First-principles data

According to r²SCAN (VASP), interstitial Na at the (3,1) single Shockley stacking fault on the (0001) plane of silicon carbide (P6<sub>3</sub>mc) (polytype 4H, Zhdanov indices listed towards the silicon face, defect charge +1, with respect to its most favourable bulk site on whichever side of the polar fault is lower in energy) (remark: not checked against measurements; uncertain by about 0.005 eV from the potential step across the fault) has a relative energy of the site coordinated by 4 C, 0.3 Å from the fault centre towards the cation-terminated face of 1.445 eV, a site energy E<sub>site</sub> for a position adjacent to 4 Si and 6 C, offset 0.3 Å from the middle of the fault toward the anion-polar face of 1.829 eV, a site energy E<sub>site</sub> for a position adjacent to 4 C and offset 2.2 Å from the middle of the fault toward the anion-polar face of 1.417 eV, an E<sub>site</sub> (2.5 Å from the fault midplane toward the cation face, neighbors: 3 C + 3 Si) of 0.054 eV, a site energy E<sub>site</sub> for a position adjacent to 4 Si and 6 C, offset 2.8 Å from the middle of the fault toward the anion-polar face of 1.798 eV and an E<sub>site</sub> (5.0 Å from the fault midplane toward the cation face, neighbors: 3 C + 3 Si) of 0.006 eV.
According to r²SCAN (VASP), substitutional In solute on the Si site at a coherent (111) twin boundary in silicon (Fd-3m) (charge q = -1, vs. the same site in the bulk crystal) (remark: not checked against measurements) has a relative energy of the site with local hexagonal stacking at a distance of 1.2 Å from the middle of the fault of -0.071 eV, an E<sub>seg</sub> (cubic stacking, 2.0 Å from the fault midplane) of -0.032 eV, an E<sub>seg</sub> (cubic stacking, 4.3 Å from the fault midplane) of 0.002 eV, an E<sub>seg</sub> (cubic stacking, 5.1 Å from the fault midplane) of 0.005 eV and an E<sub>seg</sub> (cubic stacking, 7.5 Å from the fault midplane) of -0.001 eV.
According to PBEsol on rescaled r²SCAN geometries (VASP), interstitial Na at the intrinsic stacking fault on (111) in InSb (F-43m) (charge +1, relative to its lowest site in the bulk on the polar fault's lower-energy side) (remark: not checked against measurements; uncertain by about 0.005 eV from the potential step across the fault) has an E<sub>site</sub> (1.8 Å from the fault midplane toward the cation face, neighbors: 3 Sb + 3 In) of -0.216 eV.
At the r²SCAN (VASP) level, Si_P at the ISF on the (111) plane in indium(III) phosphide (F-43m) (-1 charge state, referenced to the corresponding bulk site on the energetically favored side of the polar fault) (remark: not checked against measurements; uncertain by about 0.005 eV from the potential step across the fault) shows an E<sub>site</sub> (hexagonal stacking, 0.4 Å from the fault midplane toward the anion face) of 0.029 eV, an E<sub>site</sub> at d = 3.0 Å from the fault center (cation-face side, hexagonal layer) of 0.038 eV, a relative defect energy ΔE at a cubic (k) site 3.9 Å from the fault mid-plane towards the anion-polar face of 0.007 eV and a relative defect energy ΔE at a cubic (k) site 10.7 Å from the fault mid-plane towards the anion-polar face of 0.000 eV.
According to HSE06 on r²SCAN geometries (VASP), Tl on Ge's site at the I3 (T2) stacking fault on (0001) in Ge (P63/mmc) (charge -1, relative to its site in the bulk) (remark: not checked against measurements) has a relative energy of the site with local hexagonal stacking at a distance of 1.2 Å from the middle of the fault of -0.005 eV and an E<sub>seg</sub> (cubic stacking, 2.1 Å from the fault midplane) of 0.036 eV.
According to PBEsol on rescaled r²SCAN geometries (VASP), Sb_P at the (110) APB in gallium(III) phosphide (F-43m) (after in-plane rigid-body translation from the ideal structure, charge state 0, relative to the same site in the bulk) (remark: not checked against measurements; the reference site may not be converged) has a site energy at 1.0 Å from the fault center with 1 P and 3 Ga neighbors of -0.157 eV and a site energy ΔE for 4-fold Ga coordination, 2.9 Å from the central plane of the planar defect of 0.092 eV.
At the HSE06 on r²SCAN geometries (VASP) level, C_P at the ISF on the (111) plane in aluminium phosphide (F-43m) (-1 charge state, referenced to the corresponding bulk site on the energetically favored side of the polar fault) (remark: not checked against measurements; uncertain by about 0.005 eV from the potential step across the fault) shows an E<sub>site</sub> (hexagonal stacking, 0.4 Å from the fault midplane toward the anion face) of 0.029 eV, an E<sub>site</sub> at d = 2.8 Å from the fault center (cation-face side, hexagonal layer) of 0.047 eV and a relative defect energy ΔE at a cubic (k) site 3.6 Å from the fault mid-plane towards the anion-polar face of 0.011 eV.
At the r²SCAN (VASP) level, substitutional Ta solute on the Al site at a coherent (111) twin boundary in aluminum (Fm-3m) (vs. its position in the bulk host) (remark: not checked against measurements; the reference site may not be converged) shows a relative energy of the site with local hexagonal stacking at a distance of 0.0 Å from the middle of the fault of -0.059 eV, an E<sub>seg</sub> (cubic stacking, 2.3 Å from the fault midplane) of 0.106 eV, an E<sub>seg</sub> (cubic stacking, 4.6 Å from the fault midplane) of 0.073 eV and an E<sub>seg</sub> (cubic stacking, 6.9 Å from the fault midplane) of 0.076 eV.
At the PBEsol on rescaled r²SCAN geometries (VASP) level, Al_Ga at the (111) extrinsic stacking fault in gallium(III) arsenide (F-43m) (charge q = 0, vs. the same site in the bulk crystal) (remark: not checked against measurements) shows a relative defect energy ΔE at a cubic (k) site 1.2 Å from the fault mid-plane towards the anion-polar face of -0.013 eV and an E<sub>site</sub> at d = 2.0 Å from the fault center (cation-face side, hexagonal layer) of -0.002 eV.
According to PBEsol on rescaled r²SCAN geometries (VASP), interstitial F atom at an intrinsic stacking fault (ISF) on (111) in ruthenium metal (Fm-3m) (referenced to its energetically preferred bulk position) (remark: not checked against measurements) has a site energy ΔE for 4-fold Ru coordination, 2.7 Å from the central plane of the planar defect of 0.247 eV and a site energy ΔE for 4-fold Ru coordination, 4.8 Å from the central plane of the planar defect of -0.027 eV.
At the PBEsol on rescaled r²SCAN geometries (VASP) level, Pt_Au at the ISF on the (111) plane in gold (Fm-3m) (vs. its position in the bulk host) (remark: not checked against measurements) shows a relative energy of the site with local hexagonal stacking at a distance of 1.2 Å from the middle of the fault of 0.062 eV, an E<sub>seg</sub> (cubic stacking, 3.6 Å from the fault midplane) of 0.028 eV and an E<sub>seg</sub> (cubic stacking, 6.0 Å from the fault midplane) of 0.007 eV.
According to r²SCAN (VASP), P on N's site at the intrinsic stacking fault on (111) in AlN (F-43m) (charge 0, relative to its site in the bulk) (remark: not checked against measurements) has an E<sub>site</sub> (hexagonal stacking, 0.3 Å from the fault midplane toward the anion face) of 0.238 eV, an E<sub>site</sub> at d = 2.2 Å from the fault center (cation-face side, hexagonal layer) of 0.138 eV, a relative defect energy ΔE at a cubic (k) site 2.8 Å from the fault mid-plane towards the anion-polar face of 0.056 eV, a site energy at 4.7 Å from the fault center toward the cation face (cubic stacking) of -0.039 eV and a site energy at 12.3 Å from the fault center toward the cation face (cubic stacking) of 0.005 eV.
According to RPBE on rescaled r²SCAN geometries (VASP), Ge_Al at the (111) APB in scandium trialuminide (Pm-3m) (shift vector (1/2)[1-10], taking its bulk site as zero) (remark: not checked against measurements) has a site energy at 1.1 Å from the fault center with 8 Al and 4 Sc neighbors of -0.186 eV and a site energy at 1.1 Å from the fault center with 9 Al and 3 Sc neighbors of -0.102 eV.
At the r²SCAN (VASP) level, interstitial Cu atom at an intrinsic stacking fault (ISF) on (111) in indium(III) arsenide (F-43m) (charge q = +1, vs. its ground-state bulk site on the polar fault's lower-energy side) (remark: not checked against measurements; uncertain by about 0.005 eV from the potential step across the fault) shows a site energy E<sub>site</sub> for a position adjacent to 3 As and offset 0.3 Å from the middle of the fault toward the anion-polar face of -0.021 eV, an E<sub>site</sub> (1.8 Å from the fault midplane toward the cation face, neighbors: 3 As + 1 In) of 0.036 eV, a relative energy of the site coordinated by 3 As, 3.2 Å from the fault centre towards the cation-terminated face of -0.013 eV, a site energy E<sub>site</sub> for a position adjacent to 3 As and offset 4.0 Å from the middle of the fault toward the anion-polar face of 0.020 eV, a site energy E<sub>site</sub> for a position adjacent to 4 As and offset 4.9 Å from the middle of the fault toward the anion-polar face of 0.058 eV and a site energy E<sub>site</sub> for a position adjacent to 3 As and offset 5.2 Å from the middle of the fault toward the anion-polar face of 0.018 eV.